With DFT (r2SCAN), we obtain for orthorhombic AgBaCuS2 [Cmme] a main component V_zz of the EFG tensor at Ag of 1.48 ×10²¹ V/m², an Ag quadrupolar asymmetry parameter η_Q of 0.78, a main component V_zz of the EFG tensor at Ba of 4.59 ×10²¹ V/m², a Ba quadrupolar asymmetry parameter η_Q of 0.14, a Ba quadrupolar coupling constant C_Q (absolute value) of 26.2 MHz and a Ba NQR frequency ν_NQR (highest line) of 13.1 MHz.